{"formula": "Au5Ti", "sg": "Cmmm, #65", "case": "at 10 GPa", "xc": "DFT-r2SCAN", "longest distance from Ti to its first shell of neighbours [Å]": 2.862, "change in volume [%]": -5.537}
{"formula": "CoFe2", "sg": "P-3m1, #164", "xc": "DFT-r2SCAN", "density of states within about 0.2 eV of the Fermi level [states/eV per atom]": 0.340, "spin polarisation near the Fermi level [%]": -24.87, "largest spin moment on one atom [μB]": 2.950}
{"formula": "AsFMgO4Sr", "sg": "C2/c, #15", "case": "on the lattice of CaMgAsO4F", "xc": "DFT-PBEsol", "lowest optical phonon at the zone centre (negative if imaginary) [cm⁻¹]": 42.99, "mean electronic relative permittivity": 3.035, "long-wavelength refractive index (mean over directions)": 1.742}
{"formula": "MgOScY2", "sg": "P4/mmm, #123", "xc": "SevenNet-0 (machine-learned potential)", "lowest optical phonon at the zone centre (negative if imaginary) [cm⁻¹]": 107.2}
{"formula": "HfTe", "sg": "I4_1md, #109", "xc": "optB86b-vdW", "calculated band gap [eV]": 0.00}
{"formula": "AsBaBiMn2", "sg": "I4mm, #107", "xc": "WC", "remark": "not the ground state", "magnetic moment [μB per atom]": 0.86}
{"formula": "NaCaLaF6", "sg": "P3", "case": "-3% biaxial strain in the (0001) plane", "xc": "r2SCAN+SOC", "volume [Å³ per atom]": 12.8}
{"formula": "AgBi3O6", "sg": "P2/m", "xc": "DFT-PBEsol", "formation energy [eV per atom]": -0.96}
{"formula": "Fe2Pd2Sc3Zr", "sg": "I4mm, #107", "xc": "OFR2", "density of states within about 0.4 eV of the Fermi level [states/eV per atom]": 0.513}
{"formula": "Mg2YSi2", "sg": "P4/mmm", "case": "+0.8% biaxial strain in the (001) plane", "xc": "DFT-PBEsol", "remark": "without LO-TO splitting", "highest zone-center phonon [cm⁻¹]": 481}
{"formula": "Cl2FNa", "sg": "P4/mmm, #123", "xc": "DFT (LDA)", "static dielectric constant": 10.4}
{"formula": "tetradymite (Bi2STe2)", "sg": "R-3m, #166", "case": "+2.4% shear strain between [11-20] and [0001]", "xc": "rVV10", "remark": "without LO-TO splitting", "highest zone-center phonon [cm⁻¹]": 184}